First-principles data

initially bare Si(100), with buckled dimers (p(2×2)), after adding 13.5 F per nm², one impact of a neutral 25 eV H atom, incident along the normal, aimed at a point 0.1 Å from the highest Si atom, on a line that passes 1.30 Å from F 0.8 Å above the top and 1.50 Å from F 0.6 Å above the top, slab at 0 K, depths below the host's highest atom, negative above it by r2SCAN molecular dynamics (remark: the pseudopotentials make the closest collision's repulsion too low; one trajectory, not a mean) → kinetic energy of the projectile (at 5.7 fs) 19.11 eV, kinetic energy of the projectile (at 6.7 fs) 21.55 eV, kinetic energy of the projectile (at 7.7 fs) 21.88 eV, kinetic energy of the projectile (at 8.6 fs) 21.92 eV
rearranged form of bare β-Si3N4(0001), one impact of a neutral 15 eV Ar atom, incident along the normal, aimed at a point 0.1 Å from the middle of the widest gap between the top atoms, on a line that passes 0.24 Å from N 1.7 Å below the top and 1.54 Å from Si 1.9 Å below the top, slab at 0 K, depths below the host's highest atom, negative above it by r2SCAN molecular dynamics (remark: one trajectory, not a mean) → kinetic energy of the projectile (at 84.5 fs) 3.42 eV, kinetic energy of the projectile (at 98.6 fs) 3.97 eV, kinetic energy of the projectile (at 112.6 fs) 4.16 eV, kinetic energy of the projectile (at 127.7 fs) 4.24 eV, kinetic energy of the projectile (at 141.7 fs) 4.25 eV